Simulation summary

Calculations on Zn interstitial at the Ga-core 30° Shockley partial dislocation in GaAs (gallium arsenide) (F-43m) (Burgers vector 1/6⟨112⟩, line along ⟨110⟩, glide plane (111), core structure: glide set, with its core atoms paired along the line, one defect per 16.0 Å of line) with DFT (r2SCAN) yield a nearest-neighbor distance of Zn in bulk, q = +2 of 2.51 Å and a net charge on the zinc atom from Löwdin population analysis, for the bulk defect with total charge +2 of 1.40 e.